- Na(110)/Mg-terminated MgB$_2$(0001) (aluminium diboride structure): r2SCAN+rVV10 work of separation 0.98 J/m2, work of adhesion (capped at twice the metal surface energy) 0.53 J/m2, contact angle 0 °, interface distance d$_{int}$ 2.98 Å
- Si$_{0.59375}$Ge$_{0.40625}$–Si$_{0.9375}$Ge$_{0.0625}$ heterointerface, strained to Si (110): HSE06 with spin–orbit coupling CBO (Si$_{0.9375}$Ge$_{0.0625}$ relative to Si$_{0.59375}$Ge$_{0.40625}$) -0.081 eV, VBO (Si$_{0.59375}$Ge$_{0.40625}$ relative to Si$_{0.9375}$Ge$_{0.0625}$) 0.376 eV, theoretical bandgap of Si$_{0.59375}$Ge$_{0.40625}$ 0.772 eV, theoretical bandgap of Si$_{0.9375}$Ge$_{0.0625}$ 1.068 eV
- I-42d CuInTe2(001) on F-43m ZnTe(100), fit 2: r2SCAN+rVV10 with dielectric-dependent hybrid r2SCAN band edges (remark: not checked against measurements) VBO (CuInTe$_2$ relative to ZnTe) 0.68 eV, CBO (CuInTe$_2$ relative to ZnTe) -0.84 eV
- S substituting for Si at the CoSi$_2$(001)/Si(001) interface with a half monolayer of Co, 2D concentration of 1.69×10¹⁴ atoms per cm²: r2SCAN (remark: another sort of site lies lower; the contact is strongly strained; a lone dopant may differ; an idealized interface; this method failed its lab check) solute segregation energy ΔE$_{seg}$ referenced to a bulk-like site in Si -1.46 eV, interfacial segregation energy relative to bulk CoSi$_2$ -1.07 eV, site energy inside CoSi$_2$ with respect to that inside Si -0.40 eV
- monolayer SnS on CuZn(110): r2SCAN+rVV10 unrelaxed W$_{sep}$ 0.816 J/m2, vertical distance between the monolayer and the surface 2.642 Å, WF of the contact 4.840 eV, E$_{vac}$(with sheet) − E$_{vac}$(without sheet) -0.613 eV
- AlSb(110) on ZnSnSb$_2$(110): HSE06 (remark: not checked against measurements) VBO (AlSb relative to ZnSnSb$_2$) -0.53 eV, CBO (AlSb relative to ZnSnSb$_2$) 0.66 eV
- GaP(100)/InGa$_3$N$_4$(010) [wurtzite (11-20)] interface: r2SCAN+rVV10 work of separation 1.72 J/m2, d$_{min}$ (film–substrate) 1.92 Å, potential step due to the interface dipole -0.21 eV
- single-layer MoTe$_2$ supported on Ni(111): r2SCAN+rVV10 with HSE06 band edges (remark: this method failed a lab check: a barrier's change between two contacts, against spectra) n-SBH 0.697 eV, p-SBH 0.679 eV